{"compound": "intermetallic WMoIrCo", "space_group": "No. 47", "system": "+2.4% biaxial strain in (001), no Poisson relaxation", "method": "PBEsol", "calculated band gap [eV]": 0.00}
{"compound": "intermetallic Ag10InSn", "space_group": "No. 12", "method": "HISS", "calculated band gap [eV]": 0.00}
{"compound": "ZnCdSn2P3As", "space_group": "No. 1", "system": "-1% biaxial strain parallel to (001)", "method": "LAK", "calculated band gap [eV]": 1.22}
{"compound": "TiSi2C3", "space_group": "P3m1", "system": "at 10 GPa", "method": "HSE06", "calculated band gap [eV]": 2.02}
{"compound": "MgHN", "space_group": "No. 40", "method": "HSE06", "calculated band gap [eV]": 3.94}
{"compound": "intermetallic Ti2PdAl3", "space_group": "No. 166", "method": "HISS", "calculated band gap [eV]": 0.00}
{"compound": "ScI3", "space_group": "R-3", "system": "+1.5% biaxial strain in the (0001) plane", "method": "TASK", "calculated band gap [eV]": 2.90}
{"compound": "Cu2Se (copper selenide)", "space_group": "No. 96", "system": "lattice parameters set to Cu2S values", "observed": "unstrained Cu2Se (cubic, Fm-3m): band gap = 1.4 eV (indirect)", "method": "HSE06", "calculated band gap [eV]": 1.51}
{"compound": "GaPS2Se2", "space_group": "No. 5", "method": "B1WC", "calculated band gap [eV]": 2.89}
{"compound": "MnP2 (manganese phosphide)", "space_group": "No. 191", "method": "MN15-L", "remark": "not the ground state", "calculated band gap [eV]": 0.00}
{"compound": "Zr2SSe3", "space_group": "No. 12", "method": "r2SCAN", "calculated band gap [eV]": 0.71}
{"compound": "CV2", "space_group": "No. 164", "system": "[11-20] axis strained uniaxially by -1.2%", "observed": "unstrained VC0.5 (alloy, orthorhombic, Pbcn): band gap = 0 eV (a metal, no gap)", "method": "HSE06", "calculated band gap [eV]": 0.00}
{"compound": "intermetallic IrAgCuAl", "space_group": "No. 216", "system": "lattice parameters set to IrPdCuAl values", "method": "HISS", "calculated band gap [eV]": 0.00}
{"compound": "intermetallic ZnTiIrGa", "space_group": "No. 216", "system": "lattice parameters set to MgTiIrGa values", "method": "LC-ωPBE", "calculated band gap [eV]": 4.49}
{"compound": "SnMgSeTe", "space_group": "No. 186", "method": "LDA+SOC", "calculated band gap [eV]": 0.51}
{"compound": "ZnHfN2", "space_group": "P3m1", "method": "HSE06", "calculated band gap [eV]": 3.02}